BaCuSi(112̄0) slab (P6̄m2, no. 187), film 6.2 angstroms in thickness
functional: AM05
density of states within about 0.2 eV of the Fermi level: 0.660 states/eV per atom

Ir3Rh, (111) film, about 9 Å thick
functional: rev-vdW-DF2
remark: doubtful
density of states within about 0.2 eV of the Fermi level: 1.132 states/eV per atom

Mo2GaB (P63/mmc)
functional: LDA
density of states within about 0.2 eV of the Fermi level: 0.525 states/eV per atom

Hf3Ir2CuAl3 (P-62m), (10-10) surface, 18.6 Å film
functional: PBEsol
density of states within about 0.2 eV of the Fermi level: 0.506 states/eV per atom